Be2HgPbTe4 (space group P3m1)
functional: rSCAN
density of states N(E) averaged over approximately E_F ± 0.2 eV: 0.226 states/eV per atom

AlB2P2As (space group I-4m2), (100) biaxial strain, ε = +1.5%
functional: PET-OMat-S (machine-learned potential)
mean atomic volume: 15.7 Å³/atom